{"compound": "Mo₁₀TaW", "space_group": "I4/mmm, no. 139", "method": "PET-OMAD-S (machine-learned potential)", "bulk modulus K [GPa]": 256}
{"compound": "SrCaC₂H₄O₆Cl₂", "space_group": "Cm, no. 8", "method": "MACE-MPA-0 (machine-learned potential)", "bulk modulus K [GPa]": 32}
{"compound": "N₂VW", "space_group": "P6̄m2, no. 187", "method": "PET-MAD-S 1.6 (machine-learned potential)", "bulk modulus K [GPa]": 306}
{"compound": "NbS₃SeW", "space_group": "P3m1, no. 156", "method": "vdW-DF", "bulk modulus K [GPa]": 42}
{"compound": "AsIn₄N₂P", "space_group": "P4̄2m, no. 111", "method": "r2SCAN+rVV10", "bulk modulus K [GPa]": 92}
{"compound": "CoNi₃", "space_group": "I4/mmm, no. 139", "method": "PET-OMat-S (machine-learned potential)", "bulk modulus K [GPa]": 192}
{"compound": "N₅Sc₄Y", "space_group": "C2/m, no. 12", "method": "MACE-MPA-0 (machine-learned potential)", "bulk modulus K [GPa]": 179}
{"compound": "In₆SSe₃Te₂", "space_group": "Cm, no. 8", "method": "MACE-MPA-0+D3(BJ) (machine-learned potential)", "bulk modulus K [GPa]": 23}
{"compound": "Mg4SnPbO8", "space_group": "F-43m", "method": "PBE", "bulk modulus K [GPa]": 133}
{"compound": "Al₂Ga₃InP₆", "space_group": "Cm, no. 8", "method": "PET-MAD-S 1.6 (machine-learned potential)", "bulk modulus K [GPa]": 75}
{"compound": "HfZr3N4", "space_group": "Imm2", "method": "PBEsol", "bulk modulus K [GPa]": 268}
{"compound": "Ag₂BiCs₄Sb", "space_group": "Amm2, no. 38", "method": "PET-MAD-S 1.6 (machine-learned potential)", "bulk modulus K [GPa]": 15}
{"compound": "Fe₃Mn", "space_group": "C2/m, no. 12", "method": "PET-OMat-S (machine-learned potential)", "bulk modulus K [GPa]": 94}
{"compound": "CaPbMo2O8", "space_group": "I-4", "method": "PBEsol", "bulk modulus K [GPa]": 77}
{"compound": "Cs₂NbO₁₂SbW₂", "space_group": "C2/m, no. 12", "method": "PET-MAD-S 1.6+D3(BJ) (machine-learned potential)", "bulk modulus K [GPa]": 121}
{"compound": "SSb₄Se₂Te₃", "space_group": "Cm, no. 8", "method": "PET-MAD-S 1.6+D3(BJ) (machine-learned potential)", "bulk modulus K [GPa]": 28}